Simulation summary

Within GW (G0W0@PBE), perovskite KZnF3 (uniaxial [001] strain of +1%) is found to have a computed minimum direct band gap of 8.851 eV.
trigonal ordered GaSe0.75S0.25 (P3m1, No. 156) was studied in PBE+D3(BJ), where its computed minimum direct band gap equals 0.967 eV.
orthorhombic ordered Sn0.25Ge0.25Si0.5O2 (Immm, No. 71) (at p = 3 GPa) was studied in DFT (PBEsol), where its computed minimum direct band gap equals 2.596 eV.
Within DFT (PBE), rhombohedral ordered Ga0.5Al1.5S3 (R3, No. 146) (+1.6% biaxial (0001) strain at constant perpendicular cell length) is found to have a computed minimum direct band gap of 1.873 eV.
Within DFT (PBE), orthorhombic ordered Cd0.25Zn0.75S0.25Te0.75 (Pmm2, No. 25) is found to have a computed minimum direct band gap of 0.551 eV.
rock-salt ZnO (Fm-3m) was studied in DFT (PBE), where its computed minimum direct band gap equals 1.917 eV. In the lab, ZnO (P63mc) shows a band gap of 3.35 eV (300 K).
monoclinic ordered Sn0.5Ge0.5S0.25Se0.75 (Pm, No. 6) (shear strain of +5.4% between the [010] and [001] directions) was studied in GW (G0W0@PBE), where its computed minimum direct band gap equals 1.181 eV.
tetragonal ordered BaZr0.5Ti0.5O3 (P4/mmm, No. 123) (uniaxial [001] strain of -0.8%) was studied in AM05, where its computed minimum direct band gap equals 2.275 eV.